Computed values

Formula, Functional, Elastic tensor component C44 [GPa], Isotropic Poisson ratio (VRH), Polycrystalline longitudinal sound velocity [km s⁻¹], Aggregate shear-wave velocity VS [km s⁻¹], θD from elastic constants [K], experiment
rock-salt TiN, DFT (PBEsol), 171.7, 0.227, 10.16, 6.040, 947.3, "C44 = 163 GPa (cubic), Poisson's ratio = 0.25, longitudinal speed of sound = 9.4 km/s (Brillouin scattering), transverse speed of sound = 5.72 km/s (Brillouin scattering), Debye temperature = 636 K (B1, calorimetric, computed per mole of metal atoms only, low-temperature specific heat)"